Computed values

| Formula | System | Functional | Remark | Energy of the substitutional Hf above the most stable state of Hf there [eV] | Energy of the pair of substitutional Hf and a vacancy on Rh sites above the most stable state of Hf there [eV] |
|---|---|---|---|---|---|
| hafnium diffusion along the CSL heterointerface of Rh(111) and Al-terminated α-phase Al2O3(0001) | 3:1 lattice match, 30° rotation, strains of -2.2% and -2.2% in Al2O3 | DFT (PBEsol) | the same calculation in r2SCAN missed its lab check; an idealized interface; the cell's two interfaces act on each other across the thin layer | 0.00 | 0.71 |